Simulation summary

Q: What does PET-OMat-S (machine-learned potential) give for orthorhombic BPt<sub>2</sub> (Pnnm)?
A: The lowest optical phonon at the zone centre (negative if imaginary) is 73.40 cm⁻¹.

Task: estimate the DFT (PBEsol) result for NH4At (Imm2) (+2% biaxial strain in the (001) plane, other dimensions held).
Answer: lowest optical phonon at the zone centre (negative if imaginary) -91.65 cm⁻¹, mean electronic relative permittivity 3.208 and long-wavelength refractive index (mean over directions) 1.791

Q: What does r2SCAN meta-GGA give for rhombohedral Al<sub>2</sub>Ga<sub>3</sub>In<sub>2</sub>P<sub>7</sub> (R3m)?
A: The lowest optical phonon at the zone centre (negative if imaginary) is 40.34 cm⁻¹, the mean lattice thermal conductivity at 300 K is 27.05 W/(m K), the lattice thermal conductivity across the c axis at 300 K is 32.62 W/(m K), the lattice thermal conductivity along the c axis at 300 K is 15.90 W/(m K) and the mean lattice thermal conductivity at 300 K with a single isotope of each element is 27.51 W/(m K).

Task: estimate the DFT (PBEsol) result for monoclinic Ge<sub>3</sub>Pt<sub>6</sub>Si (C2/m) (-0.8% strain applied along the [100] axis).
Answer: lowest optical phonon at the zone centre (negative if imaginary) 50.03 cm⁻¹

Q: What does DFT (PBEsol) give for orthorhombic CoLuZn (Imma) (same cell size and shape as ScCoZn)?
A: The lowest optical phonon at the zone centre (negative if imaginary) is 84.31 cm⁻¹.

Q: What does HSE06 hybrid DFT give for tetragonal SSeZn<sub>2</sub> (I-42d) (ε<sub>biax</sub> = +0.5% in the (110) plane)?
A: The lowest optical phonon at the zone centre (negative if imaginary) is 80.65 cm⁻¹.

Q: What does PET-OMAD-S (machine-learned potential) give for LiCaRuGa3 (R3m) (-1.5% biaxial strain in the (0001) plane)?
A: The lowest optical phonon at the zone centre (negative if imaginary) is 101.2 cm⁻¹.

Task: estimate the DFT (PBEsol) result for tetragonal F<sub>5</sub>Rb<sub>4</sub>Tl (I4).
Answer: lowest optical phonon at the zone centre (negative if imaginary) 49.21 cm⁻¹, mean electronic relative permittivity 2.490, long-wavelength refractive index (mean over directions) 1.578 and birefringence (extraordinary less ordinary index) 0.013

Task: estimate the r2SCAN+D3(BJ) result for monoclinic Hf<sub>2</sub>S<sub>3</sub>Se (Pm) (ε<sub>biax</sub> = -1.5% in the (100) plane).
Answer: lowest optical phonon at the zone centre (negative if imaginary) 60.99 cm⁻¹

Task: estimate the r2SCAN+rVV10 result for Cd3GeI8 (R-3m) (+0.5% biaxial strain in the (0001) plane).
Answer: lowest optical phonon at the zone centre (negative if imaginary) 37.74 cm⁻¹

Task: estimate the r2SCAN+D3(BJ) result for monoclinic Hf<sub>2</sub>S<sub>5</sub>SeTi (Cm) (+4.5% strain applied along the [100] axis).
Answer: lowest optical phonon at the zone centre (negative if imaginary) -38.26 cm⁻¹

Q: What does r2SCAN meta-GGA give for orthorhombic Al<sub>2</sub>As<sub>2</sub>In<sub>3</sub>P<sub>3</sub> (Imm2) (ε<sub>biax</sub> = +1% in the (001) plane)?
A: The lowest optical phonon at the zone centre (negative if imaginary) is 49.82 cm⁻¹.

Q: What does PET-MAD-S 1.6 (machine-learned potential) give for rhombohedral C<sub>2</sub>Ge<sub>2</sub>Si<sub>5</sub>Sn (R3m)?
A: The lowest optical phonon at the zone centre (negative if imaginary) is 42.49 cm⁻¹.

Q: What does rVV10 give for monoclinic CoFI (P2<sub>1</sub>/m)?
A: The lowest optical phonon at the zone centre (negative if imaginary) is 64.60 cm⁻¹.

Q: What does DFT (PBEsol) give for hexagonal Ge<sub>2</sub>Ru<sub>6</sub>Si (P-6)?
A: The lowest optical phonon at the zone centre (negative if imaginary) is 79.32 cm⁻¹.

Task: estimate the DFT (PBEsol) result for hexagonal CaH<sub>6</sub>LuNa (P-6) ((0001) biaxial strain, ε<sub>∥</sub> = -1.5%, ε<sub>⊥</sub> = 0).
Answer: lowest optical phonon at the zone centre (negative if imaginary) 55.23 cm⁻¹, mean electronic relative permittivity 4.821, long-wavelength refractive index (mean over directions) 2.196 and birefringence (extraordinary less ordinary index) 0.024